Computed values

| Formula | Symmetry | System | Functional | Remark | Formation enthalpy [eV] |
|---|---|---|---|---|---|
| FeIrRhPd | P4mm | neutral Ir on the Rh site (Ir_Rh), relative to the pure elements, supercell of 32 atoms | r2SCAN | doubtful | 0.12 |
| MgZrAu6 | C2/m | neutral Au on the Zr site (Au_Zr), relative to the pure elements, supercell of 32 atoms | r2SCAN | - | 2.22 |
| Mg3Ni4P4 | C2/m | neutral Ni-on-Mg antisite (6-fold site), 33-atom cell, from the pure elements | HSE06 | doubtful: it includes the strain energy of another functional's geometry | 1.09 |
| SbSe2 | - | neutral Sb on the Se site (Sb_Se) in a sheet, Se-rich case, periodic cell with 48 atoms | PBEsol | doubtful | 0.31 |